DFT-LDA predicts that Ga$_5$H$_9$ (gallium hydride) (space group #107) has an onset energy of strong light absorption (abs. coeff. 10/μm) of 2.089 eV, a 589 nm reflectivity of 30.34 %, a n(589 nm) of 3.373, a k at 589 nm of 0.496, a n(193 nm) of 1.566 and a k at 193 nm of 1.728.
r2SCAN meta-GGA gives inverse Heusler Mn2CoGe (space group F-43m) (-1.5% biaxial strain in the (001) plane) (remark: doubtful: the run may have ended in a false, metastable or unconverged electronic or spin state) an average DOS within approximately ±0.2 eV of the Fermi level of 0.459 states/eV per atom, a Fermi-surface average of v$_F$ of 4.243 10⁵ m/s, a near-E$_F$ spin polarization of -19.11 %, a maximum site-projected spin moment of 3.828 μ_B, a M$_{orb}$ for the most magnetic atomic species of 0.011 μ_B and a ΔE vs. the undeformed cell of 0.210 meV per atom.
optB88-vdW gives CdZn4Se5 (space group I-4m2) (on the lattice of PbZn4Se5) a hole effective mass (harmonic mean over directions) of 0.184 mₑ.
DFT-LDA gives HfTaSnTe$_6$ (hafnium tantalum tin telluride) (space group #156) an average DOS within approximately ±0.2 eV of the Fermi level of 0.540 states/eV per atom.
r²SCAN+D3(BJ) predicts that C$_{22}$H$_{12}$S$_4$ (space group #2) (at 3 GPa) (remark: doubtful: the cell isn't fully relaxed) has an effective mass of electrons of 2.50 mₑ.
PBEsol+DMFT gives Mo$_3$VS$_8$ (molybdenum vanadium sulfide) (space group #187) (+0.75% biaxial strain in the (0001) plane) a largest long-lived d-shell local moment in the paramagnetic state of 0.496 μ_B, a largest instantaneous d-shell moment m$_{inst}$ of 1.817 μ_B and a quasiparticle mass enhancement of 1.471.
DFT (PBEsol) predicts that SrNi$_3$B (strontium nickel boride) (space group #74) has a cell volume per atom of 14.4 Å3/atom.
vdW-DF-C09 predicts that Rh$_2$MnSe$_6$ (rhodium manganese selenide) (space group #12) has a net spin moment of 0.19 μB per atom.
r²SCAN-L gives VSnS$_2$Se$_2$ (space group #164) a net spin moment of 0.17 μB per atom.
DFT (PBEsol) predicts that the Os-In compound OsIn$_2$ (space group #70) (remark: doubtful) has a volumetric mass density of 12.87 g cm⁻³.
DD-PBE0 predicts that HfPbO$_4$ (hafnium lead oxide) (space group #65) has a calculated E$_g$^dir of 2.693 eV.
r2SCAN meta-GGA predicts that NpN (neptunium nitride) (space group #194) (remark: doubtful) has a polycrystalline shear modulus in the Voigt-Reuss-Hill approximation of 42.83 GPa, a Hill Young's modulus E$_H$ of 116.1 GPa, a ΔE relative to the B1 phase of 304.1 meV per atom, a Voigt-Reuss-Hill Poisson ratio ν$_{VRH}$ of 0.356, an isotropic aggregate V$_P$ of 3.797 km s⁻¹ and a transverse elastic wave velocity in the polycrystal of 1.797 km s⁻¹.
SevenNet-l3i5 (machine-learned potential) predicts that TaNbNi (space group P4/nmm) has an E$_f$ of -0.18 eV atom⁻¹.
r2SCAN meta-GGA gives Cu5SnSi (space group P4/mmm) (-3% uniaxial strain along [110]) a cell length a of 3.954 Å, a cell length c of 6.187 Å, a volumetric mass density of 7.982 g cm⁻³, an avg. NN distance r$_{NN}$ of 2.450 Å, a minimum first-shell distance around Cu of 2.359 Å and a first-shell Cu bond distance (max.) of 3.093 Å.
DFT (PBEsol) predicts that Pt2Ni3Al5 (space group P4/mmm) has an E$_f$ of -0.79 eV atom⁻¹.
DFT (PBEsol) predicts that Ba$_2$UCoO$_6$ (barium uranium cobalt oxide) (space group #225) has a net spin moment of 0.30 μB per atom.
PET-OMat-S (machine-learned potential) gives Sr$_2$La$_2$NiW$_2$O$_{12}$ (space group #166) a cell volume per atom of 13.1 Å3/atom.
GW (G₀W₀@HSE06) gives KSbI$_4$ (space group #12) (-0.75% biaxial strain in the (100) plane) a calculated E$_g$^dir of 3.014 eV.
r2SCAN meta-GGA gives SrInAs (strontium indium arsenide) (space group #187) a volumetric mass density of 5.315 g cm⁻³, an avg. NN distance r$_{NN}$ of 3.016 Å, a cell length a of 4.786 Å, a cell length c of 4.368 Å and a mean In-site bond distance (CN = 3) of 2.763 Å.
r²SCAN+rVV10 predicts that Zr$_3$TaSe$_8$ (zirconium tantalum selenide) (space group #164) has a cell volume per atom of 24.8 Å3/atom.
HSE06 hybrid DFT predicts that the Ta-Au-Ga compound TaAuGa$_2$ (space group #123) has an E$_f$ of -0.19 eV atom⁻¹.
r²SCAN+rVV10 predicts that the Mg-Y-Co compound Mg$_3$Y$_2$Co$_2$ (space group #65) (+1.2% shear strain between [100] and [010]) has a calculated bandgap energy of 0.00 eV.
HSE12 gives Sr$_3$In$_2$O$_4$Te$_2$ (space group #166) (at 4.5 GPa) an average DOS within approximately ±0.4 eV of the Fermi level of 0.221 states/eV per atom.
DFT-LDA gives the Cr-Fe-Al compound CrFe$_5$Al$_2$ (space group #139) (+1.2% uniaxial strain along [001]) an average DOS within approximately ±0.2 eV of the Fermi level of 0.989 states/eV per atom, a near-E$_F$ spin polarization of 28.10 %, a maximum site-projected spin moment of 1.984 μ_B, a MAE (positive for easy axis) of -0.007 meV per atom, a magnetocrystalline anisotropy constant K (K > 0 for an easy axis) of -0.109 MJ/m³ and a M$_{orb}$ for the most magnetic atomic species of 0.018 μ_B.